Calculated properties

Crystal; Space group; System; Functional; G0W0(HSE06) quasiparticle gap including SOC [eV]; Conduction band edge spin splitting (HSE06+G0W0 with SOC) [eV]; Energy of the lowest unoccupied d state above the CBM (G0W0 on HSE06, with SOC) [eV]
V2MnO5; Cmcm, no. 63; start: HSE06; spin-polarised G0W0 from HSE06 (with r2SCAN+U's spin-orbit coupling added); 4.25; 0.00; 0.00